CoSi2 (#225), freestanding 0.38 nm (110) film, 2 monolayers, 300 K, transport along [1-10] / RPBE on rescaled r2SCAN geometries (remark: not checked against measurements) / width-normalised ballistic conductance for a chemical potential shift of -0.2 eV: 4.90 G₀/nm / width-normalised ballistic conductance for a chemical potential shift of -0.1 eV: 4.42 G₀/nm / width-normalised ballistic conductance for a chemical potential shift of +0.1 eV: 3.57 G₀/nm / width-normalised ballistic conductance for a chemical potential shift of +0.2 eV: 3.19 G₀/nm
NbP (I41md), free-standing 0.66 nm thick (112) film, 6 atomic layers, unlike faces with the top one Nb-terminated, 300 K, current along [1-10] / PBEsol + non-self-consistent spin-orbit coupling on rescaled r2SCAN geometries (remark: not checked against measurements; functionals differ widely on its moments) / G_ball/W: 4.58 G₀/nm / ballistic Landauer conductance per cross-sectional area G/A: 0.544 ×10¹⁵ S/m² / (G_bal/A)/(G_bal/A)_bulk: 8.44 / conductivity relative to bulk at the same constant relaxation time: 3.65
Rh (Fm-3m), free-standing 1.76 nm thick (111) film, 8 atomic layers, with 8 H atoms/nm² adsorbed in an ordered layer on the top face, 300 K, current along [10-1] / PBEsol on rescaled r2SCAN geometries (remark: not checked against measurements; functionals differ widely on its moments) / width-normalised ballistic conductance for a chemical potential shift of -0.2 eV: 39.6 G₀/nm / width-normalised ballistic conductance for a chemical potential shift of -0.1 eV: 38.2 G₀/nm / width-normalised ballistic conductance for a chemical potential shift of +0.1 eV: 39.0 G₀/nm / width-normalised ballistic conductance for a chemical potential shift of +0.2 eV: 38.0 G₀/nm
NbAs (#109), freestanding 0.59 nm (001) film, non-symmetric slab, 4 layers of atoms, niobium-terminated upper face decorated with ordered chlorine adatoms (8.3 nm⁻²), at 300 K, current parallel to the more resistive <100> axis in the film plane / RPBE on rescaled r2SCAN geometries (remark: not checked against measurements) / G_ball/W: 1.95 G₀/nm / ballistic Landauer conductance per cross-sectional area G/A: 0.254 ×10¹⁵ S/m² / (G_bal/A)/(G_bal/A)_bulk: 4.75 / conductivity relative to bulk at the same constant relaxation time: 2.27 / G_bal/G_bal,clean along the same crystal direction: 0.546
NiSi (#62), freestanding 0.67 nm (010) film, slab of 4 atomic layers, ordered F adlayer (3.5 atoms/nm²) on the top surface, 300 K, transport along [001] / r2SCAN (remark: not checked against measurements) / G_ball/W: 3.22 G₀/nm / ballistic Landauer conductance per cross-sectional area G/A: 0.373 ×10¹⁵ S/m² / (G_bal/A)/(G_bal/A)_bulk: 0.743 / conductivity relative to bulk at the same constant relaxation time: 0.374 / G_bal/G_bal,clean along the same crystal direction: 0.763
Ru (#194), freestanding 0.64 nm (0001) film, slab of 3 atomic layers, ordered H adlayer (7.9 atoms/nm²) on the top surface, 300 K, transport along [11-20] / r2SCAN (remark: not checked against measurements) / G_ball/W: 11.6 G₀/nm / ballistic Landauer conductance per cross-sectional area G/A: 1.41 ×10¹⁵ S/m² / (G_bal/A)/(G_bal/A)_bulk: 0.965 / conductivity relative to bulk at the same constant relaxation time: 0.745 / G_bal/G_bal,clean along the same crystal direction: 0.861
NbSi2 (P6222), free-standing 0.44 nm thick (0001) film, 2 atomic layers, 300 K, current along [10-10] / RPBE on rescaled r2SCAN geometries (remark: not checked against measurements) / G_ball/W: 4.51 G₀/nm / ballistic Landauer conductance per cross-sectional area G/A: 0.789 ×10¹⁵ S/m² / (G_bal/A)/(G_bal/A)_bulk: 2.31 / conductivity relative to bulk at the same constant relaxation time: 3.15
RuAl (#221), freestanding 0.45 nm (100) film, 3 atomic planes, both outermost planes Al, [011] transport at 300 K / PBEsol + non-self-consistent spin-orbit coupling on rescaled r2SCAN geometries (remark: not checked against measurements; run without spin, though it may be magnetic) / G_ball/W: 3.57 G₀/nm / ballistic Landauer conductance per cross-sectional area G/A: 0.619 ×10¹⁵ S/m² / (G_bal/A)/(G_bal/A)_bulk: 0.463 / conductivity relative to bulk at the same constant relaxation time: 0.350
MoSi2 (#139), freestanding 1.78 nm (101) film, [010] transport at 300 K, 18 atomic layers, two Si-terminated surfaces with an as-cut outer Si–Mo interlayer distance of 0.99 Å / r2SCAN (remark: not checked against measurements) / G_ball/W: 8.05 G₀/nm / ballistic Landauer conductance per cross-sectional area G/A: 0.351 ×10¹⁵ S/m² / (G_bal/A)/(G_bal/A)_bulk: 3.24 / conductivity relative to bulk at the same constant relaxation time: 2.25
Pt (#225), freestanding 0.45 nm (111) film, 2 monolayers, 300 K, transport along [1-21] / PBEsol (remark: not checked against measurements) / width-normalised ballistic conductance for a chemical potential shift of -0.2 eV: 11.1 G₀/nm / width-normalised ballistic conductance for a chemical potential shift of -0.1 eV: 11.8 G₀/nm / width-normalised ballistic conductance for a chemical potential shift of +0.1 eV: 11.3 G₀/nm / width-normalised ballistic conductance for a chemical potential shift of +0.2 eV: 9.08 G₀/nm
NiAl (#221), freestanding 0.4 nm (110) film, 2 monolayers, 300 K, transport along [001] / r2SCAN (remark: not checked against measurements) / G_ball/W: 6.86 G₀/nm / ballistic Landauer conductance per cross-sectional area G/A: 1.31 ×10¹⁵ S/m² / (G_bal/A)/(G_bal/A)_bulk: 1.33 / conductivity relative to bulk at the same constant relaxation time: 0.837
Ir (#225), freestanding 1.36 nm (110) film, 10 monolayers, 300 K, transport along [001] / RPBE on rescaled r2SCAN geometries (remark: not checked against measurements) / width-normalised ballistic conductance for a chemical potential shift of -0.2 eV: 18.9 G₀/nm / width-normalised ballistic conductance for a chemical potential shift of -0.1 eV: 19.7 G₀/nm / width-normalised ballistic conductance for a chemical potential shift of +0.1 eV: 20.5 G₀/nm / width-normalised ballistic conductance for a chemical potential shift of +0.2 eV: 21.9 G₀/nm
Cu (#225), freestanding 0.72 nm (100) film, slab of 4 atomic layers, ordered Cl adlayer (7.8 atoms/nm²) on the top surface, 300 K, transport along [001] / PBEsol on rescaled r2SCAN geometries (remark: not checked against measurements) / width-normalised ballistic conductance for a chemical potential shift of -0.2 eV: 6.87 G₀/nm / width-normalised ballistic conductance for a chemical potential shift of -0.1 eV: 7.14 G₀/nm / width-normalised ballistic conductance for a chemical potential shift of +0.1 eV: 5.88 G₀/nm / width-normalised ballistic conductance for a chemical potential shift of +0.2 eV: 5.32 G₀/nm
Co (#194), freestanding 0.64 nm (10-10) film, 6 atomic layers, both surfaces Co-terminated and cleaved 0.71 Å above the next layer, T = 300 K, transport along [0001] / PBEsol (remark: not checked against measurements) / G_ball/W: 7.49 G₀/nm / ballistic Landauer conductance per cross-sectional area G/A: 0.910 ×10¹⁵ S/m² / (G_bal/A)/(G_bal/A)_bulk: 0.656 / conductivity relative to bulk at the same constant relaxation time: 0.590 / percentage of ballistic conductance carried by majority-spin electrons: 43 %
CuAl2 (#140), freestanding 3.96 nm (110) film, atomic layers: 37, termination: Al on both faces, as-cut spacing to next Al layer: 1.35 Å, temperature: 300 K, transport direction: [1-1-1] / RPBE on rescaled r2SCAN geometries (remark: not checked against measurements) / width-normalised ballistic conductance for a chemical potential shift of -0.2 eV: 40.3 G₀/nm / width-normalised ballistic conductance for a chemical potential shift of -0.1 eV: 39.9 G₀/nm / width-normalised ballistic conductance for a chemical potential shift of +0.1 eV: 41.4 G₀/nm / width-normalised ballistic conductance for a chemical potential shift of +0.2 eV: 39.9 G₀/nm
PtAl (#198), freestanding 0.84 nm (111) film, Pt-terminated upper face with the next Al layer 0.87 Å below the cut, dissimilar lower face, 12 atomic layers, I ∥ [10-1] at 300 K / r2SCAN (remark: not checked against measurements) / width-normalised ballistic conductance for a chemical potential shift of -0.2 eV: 3.79 G₀/nm / width-normalised ballistic conductance for a chemical potential shift of -0.1 eV: 3.75 G₀/nm / width-normalised ballistic conductance for a chemical potential shift of +0.1 eV: 2.13 G₀/nm / width-normalised ballistic conductance for a chemical potential shift of +0.2 eV: 1.93 G₀/nm
RuSi (#221), freestanding 0.62 nm (110) film, 3 monolayers, 300 K, transport along [001] / PBEsol on rescaled r2SCAN geometries (remark: not checked against measurements) / G_ball/W: 8.17 G₀/nm / ballistic Landauer conductance per cross-sectional area G/A: 1.03 ×10¹⁵ S/m² / (G_bal/A)/(G_bal/A)_bulk: 2.26 / conductivity relative to bulk at the same constant relaxation time: 1.23
WSi2 (#139), freestanding 0.68 nm (110) film, slab of 3 atomic layers, ordered F adlayer (5.6 atoms/nm²) on the top surface, 300 K, transport along [1-10] / RPBE on rescaled r2SCAN geometries (remark: not checked against measurements) / width-normalised ballistic conductance for a chemical potential shift of -0.2 eV: 3.25 G₀/nm / width-normalised ballistic conductance for a chemical potential shift of -0.1 eV: 4.71 G₀/nm / width-normalised ballistic conductance for a chemical potential shift of +0.1 eV: 4.91 G₀/nm / width-normalised ballistic conductance for a chemical potential shift of +0.2 eV: 4.47 G₀/nm
Al (#225), freestanding 0.69 nm (111) film, slab of 3 atomic layers, ordered H adlayer (7.3 atoms/nm²) on the top surface, 300 K, transport along [10-1] / r2SCAN (remark: not checked against measurements; the adsorbed layer is unstable against desorbing as molecules) / width-normalised ballistic conductance for a chemical potential shift of -0.2 eV: 7.52 G₀/nm / width-normalised ballistic conductance for a chemical potential shift of -0.1 eV: 8.49 G₀/nm / width-normalised ballistic conductance for a chemical potential shift of +0.1 eV: 7.40 G₀/nm / width-normalised ballistic conductance for a chemical potential shift of +0.2 eV: 7.92 G₀/nm
MoP (#187), freestanding 0.8 nm (0001) film, 5 atomic layers thick, Mo-terminated top and bottom, top side covered with 5.5 ordered H adatoms per nm², current in the [11-20] direction at 300 K / r2SCAN (remark: not checked against measurements; magnetic here, unlike the bulk, perhaps spuriously; functionals differ widely on its moments) / G_ball/W: 5.63 G₀/nm / ballistic Landauer conductance per cross-sectional area G/A: 0.549 ×10¹⁵ S/m² / (G_bal/A)/(G_bal/A)_bulk: 0.916 / conductivity relative to bulk at the same constant relaxation time: 0.418 / percentage of ballistic conductance carried by majority-spin electrons: 36 % / G_bal/G_bal,clean along the same crystal direction: 0.792
TaN (#187), freestanding 1.78 nm (10-10) film, asymmetric slab of 14 atomic layers, Ta-terminated top surface, T = 300 K, transport along [0001] / RPBE on rescaled r2SCAN geometries (remark: not checked against measurements) / G_ball/W: 7.05 G₀/nm / ballistic Landauer conductance per cross-sectional area G/A: 0.304 ×10¹⁵ S/m² / (G_bal/A)/(G_bal/A)_bulk: 10.9 / conductivity relative to bulk at the same constant relaxation time: 10.1
PtSi (#62), freestanding 0.54 nm (010) film, 3 monolayers, 300 K, transport along [100] / PBEsol + non-self-consistent spin-orbit coupling on rescaled r2SCAN geometries (remark: not checked against measurements) / width-normalised ballistic conductance for a chemical potential shift of -0.2 eV: 4.20 G₀/nm / width-normalised ballistic conductance for a chemical potential shift of -0.1 eV: 4.44 G₀/nm / width-normalised ballistic conductance for a chemical potential shift of +0.1 eV: 3.46 G₀/nm / width-normalised ballistic conductance for a chemical potential shift of +0.2 eV: 3.61 G₀/nm
TiSi (Pnma), free-standing 0.54 nm thick (010) film, 3 atomic layers, 300 K, current along [001] / r2SCAN (remark: not checked against measurements) / G_ball/W: 2.17 G₀/nm / ballistic Landauer conductance per cross-sectional area G/A: 0.309 ×10¹⁵ S/m² / (G_bal/A)/(G_bal/A)_bulk: 1.33 / conductivity relative to bulk at the same constant relaxation time: 0.989
Al3Sc (#221), freestanding 4.95 nm (111) film, 21 monolayers, 300 K, transport along [10-1] / RPBE on rescaled r2SCAN geometries (remark: not checked against measurements) / G_ball/W: 25.8 G₀/nm / ballistic Landauer conductance per cross-sectional area G/A: 0.398 ×10¹⁵ S/m² / (G_bal/A)/(G_bal/A)_bulk: 0.709 / conductivity relative to bulk at the same constant relaxation time: 0.530
Au (#225), freestanding 0.62 nm (100) film, 3 monolayers, 300 K, transport along [011] / r2SCAN (remark: not checked against measurements) / width-normalised ballistic conductance for a chemical potential shift of -0.2 eV: 7.35 G₀/nm / width-normalised ballistic conductance for a chemical potential shift of -0.1 eV: 7.53 G₀/nm / width-normalised ballistic conductance for a chemical potential shift of +0.1 eV: 7.77 G₀/nm / width-normalised ballistic conductance for a chemical potential shift of +0.2 eV: 7.98 G₀/nm
CoSi (#198), freestanding 0.66 nm (100) film, 12-atomic-layer slab, both sides Co/Si-terminated and cleaved 0.87 Å above the next Co/Si plane, top side covered by an ordered O overlayer (5.2 atoms nm⁻²), at 300 K, current parallel to the more conductive in-plane <100> axis / r2SCAN (remark: not checked against measurements; magnetic here, unlike the bulk, perhaps spuriously) / G_ball/W: 2.56 G₀/nm / ballistic Landauer conductance per cross-sectional area G/A: 0.302 ×10¹⁵ S/m² / (G_bal/A)/(G_bal/A)_bulk: 4.60 / conductivity relative to bulk at the same constant relaxation time: 6.27 / percentage of ballistic conductance carried by majority-spin electrons: 63 %
TiSi2 (#70), freestanding 0.64 nm (001) film, axes chosen so that a < b < c, 3-atomic-layer slab, ordered nitrogen overlayer on the upper surface, coverage 5.1 atoms nm⁻², 300 K, current in the [1-10] direction / PBEsol on rescaled r2SCAN geometries (remark: not checked against measurements) / width-normalised ballistic conductance for a chemical potential shift of -0.2 eV: 3.08 G₀/nm / width-normalised ballistic conductance for a chemical potential shift of -0.1 eV: 2.63 G₀/nm / width-normalised ballistic conductance for a chemical potential shift of +0.1 eV: 3.34 G₀/nm / width-normalised ballistic conductance for a chemical potential shift of +0.2 eV: 4.22 G₀/nm
RhAl (Pm-3m), free-standing 1.04 nm thick (100) film, 7 atomic layers, both faces Al-terminated, 300 K, current along [010] / PBEsol on rescaled r2SCAN geometries (remark: not checked against measurements; the relaxation wasn't fully converged; functionals differ widely on its moments) / width-normalised ballistic conductance for a chemical potential shift of -0.2 eV: 7.26 G₀/nm / width-normalised ballistic conductance for a chemical potential shift of -0.1 eV: 9.21 G₀/nm / width-normalised ballistic conductance for a chemical potential shift of +0.1 eV: 13.5 G₀/nm / width-normalised ballistic conductance for a chemical potential shift of +0.2 eV: 14.3 G₀/nm
CoAl (#221), freestanding 0.4 nm (110) film, 2 monolayers, 300 K, transport along [001] / PBEsol (remark: not checked against measurements; functionals differ widely on its moments) / G_ball/W: 8.30 G₀/nm / ballistic Landauer conductance per cross-sectional area G/A: 1.61 ×10¹⁵ S/m² / (G_bal/A)/(G_bal/A)_bulk: 3.31 / conductivity relative to bulk at the same constant relaxation time: 2.79 / percentage of ballistic conductance carried by majority-spin electrons: 45 %
IrAl (#221), freestanding 1.95 nm (100) film, 13 atomic planes, both outermost planes Al, [011] transport at 300 K / RPBE on rescaled r2SCAN geometries (remark: not checked against measurements; the relaxation wasn't fully converged) / width-normalised ballistic conductance for a chemical potential shift of -0.2 eV: 8.49 G₀/nm / width-normalised ballistic conductance for a chemical potential shift of -0.1 eV: 8.92 G₀/nm / width-normalised ballistic conductance for a chemical potential shift of +0.1 eV: 11.2 G₀/nm / width-normalised ballistic conductance for a chemical potential shift of +0.2 eV: 13.3 G₀/nm
W (#229), freestanding 0.45 nm (110) film, 2 monolayers, 300 K, transport along [1-1-1] / r2SCAN (remark: not checked against measurements) / width-normalised ballistic conductance for a chemical potential shift of -0.2 eV: 8.42 G₀/nm / width-normalised ballistic conductance for a chemical potential shift of -0.1 eV: 8.20 G₀/nm / width-normalised ballistic conductance for a chemical potential shift of +0.1 eV: 8.26 G₀/nm / width-normalised ballistic conductance for a chemical potential shift of +0.2 eV: 8.22 G₀/nm
Pd2Si (P-62m), free-standing 0.9 nm thick (0001) film, 5 atomic layers, both faces Pd/Si-terminated and cut 1.75 Å above the next Pd/Si layer, 300 K, current along [1-100] / r2SCAN (remark: not checked against measurements) / width-normalised ballistic conductance for a chemical potential shift of -0.2 eV: 4.73 G₀/nm / width-normalised ballistic conductance for a chemical potential shift of -0.1 eV: 3.55 G₀/nm / width-normalised ballistic conductance for a chemical potential shift of +0.1 eV: 4.31 G₀/nm / width-normalised ballistic conductance for a chemical potential shift of +0.2 eV: 4.31 G₀/nm